DFT results

crystal; space group; functional; result
CuYCaSe3; P21/m, monoclinic; r2SCAN; "⟨V_Bader⟩(Ca) 14.3 Å³; ⟨V_Bader⟩(Y) 14.9 Å³; ⟨V_Bader⟩(Cu) 13.8 Å³; ⟨V_Bader⟩(Se) 33.6 Å³"
Al6CuSi2; P-62m, hexagonal; r2SCAN; "⟨V_Bader⟩(Cu) 26.8 Å³; ⟨V_Bader⟩(Al) 9.5 Å³; ⟨V_Bader⟩(Si) 28.1 Å³"
RuMg2B6; Pbam, orthorhombic; r2SCAN; "⟨V_Bader⟩(Mg) 5.0 Å³; ⟨V_Bader⟩(Ru) 15.0 Å³; ⟨V_Bader⟩(B) 9.8 Å³"
HoLiGe; P-62m, hexagonal; r2SCAN; "⟨V_Bader⟩(Li) 3.6 Å³; ⟨V_Bader⟩(Ho) 18.6 Å³; ⟨V_Bader⟩(Ge) 37.7 Å³"
K3Pu3TeS8; R-3m; r2SCAN+rVV10; "⟨V_Bader⟩(K) 21.5 Å³; ⟨V_Bader⟩(Pu) 20.9 Å³; ⟨V_Bader⟩(Te) 20.0 Å³; ⟨V_Bader⟩(S) 32.9 Å³"
SrY2Sn9; P4/mmm; r2SCAN; "⟨V_Bader⟩(Sr) 18.6 Å³; ⟨V_Bader⟩(Y) 17.3 Å³; ⟨V_Bader⟩(Sn) 29.7 Å³"
Cu3TiTe2Se2; Cmm2; r2SCAN; "⟨V_Bader⟩(Cu) 15.7 Å³; ⟨V_Bader⟩(Ti) 10.6 Å³; ⟨V_Bader⟩(Te) 36.7 Å³; ⟨V_Bader⟩(Se) 30.6 Å³"
IrRh3Na4S8; R-3m, rhombohedral; r2SCAN; "⟨V_Bader⟩(Na) 9.0 Å³; ⟨V_Bader⟩(Rh) 14.5 Å³; ⟨V_Bader⟩(Ir) 16.2 Å³; ⟨V_Bader⟩(S) 23.4 Å³"